Calculated properties

formula; space group; case; theory; remark; result
orthorhombic ordered Mg0.25Zn0.75O; Pmn2_1, No. 31; vacancy on the Zn sublattice (VZn), site 2a at 0 0.83 0.5; r²SCAN with HSE06 band edges; -; "E_ZPL (electron capture, initial charge -1) 1.31 eV; relaxation energy E_rel (electron capture, initial charge -1) 0.67 eV; mean phonon energy ħω for electron capture at q = -1 54 meV; lower bound on the electron–phonon coupling strength (Huang–Rhys S) for electron capture at defect charge -1 12.3; classical electron capture barrier ΔE_b (initial charge -1) 0.15 eV; luminescence band maximum for radiative capture of an electron by the defect with charge -1 0.64 eV"
Sr2ZnSbP; P21/m; O on P's site; r²SCAN+rVV10 with HSE06 band edges; -; "no. of unpaired e⁻ (charge +1) 0.00; no. of unpaired e⁻ (charge 0) 1; no. of unpaired e⁻ (charge -1) 0.00"
rhombohedral CrMoF6; R-3, No. 148; (11-20) surface, F termination above F and F, from the bulk band edges; HSE06; -; conduction band minimum below the vacuum level 3.87 eV
C-type Sc2O3; -; N replacing O neighboring a vacancy on the Sc sublattice (NO–VSc); HSE06; -; "pair binding energy ((N_O-V_Sc)•••• formed from N_O•••• + V_Sc×, > 0 is attractive) 5.01 eV; pair binding energy ((N_O-V_Sc)•• formed from N_O•• + V_Sc×, > 0 is attractive) 5.40 eV; pair binding energy ((N_O-V_Sc)• formed from N_O• + V_Sc×, > 0 is attractive) 4.96 eV; pair binding energy ((N_O-V_Sc)× formed from N_O× + V_Sc×, > 0 is attractive) 4.37 eV; pair binding energy ((N_O-V_Sc)′′′ formed from N_O× + V_Sc′′′, > 0 is attractive) 0.17 eV; pair binding energy ((N_O-V_Sc)′′′′ formed from N_O′ + V_Sc′′′, > 0 is attractive) -1.44 eV"
monoclinic Mg2Cd2Te3Se; C2, No. 5; (11-1) surface, CdTe termination above Te, from the bulk band edges; HSE06; -; valence band maximum below the vacuum level 6.33 eV
tetragonal ordered Ga0.5Al0.5P; P-4m2, No. 115; P self-interstitial (P_i); HSE06; further charges may be stable; "E(+1/-1) - E_VBM 1.35 eV; E_CBM - E(+1/-1) 0.93 eV"
monoclinic CuCo(PO4)2; P2_1/m, No. 11; (010) surface, O termination above O and CuCoP2O4; r2SCAN; -; m_loc of the uppermost Co sites 2.80 Bohr magnetons
cubic Mg2Ge; -; As replacing Ge (AsGe); r²SCAN with HSE06 band edges; -; "E(+1/0) - E_VBM 0.50 eV; E_CBM - E(+1/0) 0.01 eV"